First-principles data

formula & system & method & work function Φ [eV] \\
\hline
Ti$_{6}$In$_{2}$N & (111) slab, roughly 10 angstroms thick, using the ordered phase's crystallographic axes & PBEsol & 4.6 \\